First-principles data

Within HISS, a neutral Ti vacancy (site 2 of 2) in Ti3GeO8 (Cmmm) (24-atom cell) is found to have a computed largest energy gap near the Fermi level of 1.897 eV, a computed energy separation between the highest filled and lowest empty states of 0.524 eV, a net spin magnetisation per cell of 4 μB and a highest spin moment of any atom of 0.887 μB.
Within PET-MAD-S 1.6 (machine-learned potential), BaAuIn2Si (I4mm, no. 107) is found to have a lowest zone-centre optic mode frequency (negative when imaginary) of 69.28 cm⁻¹.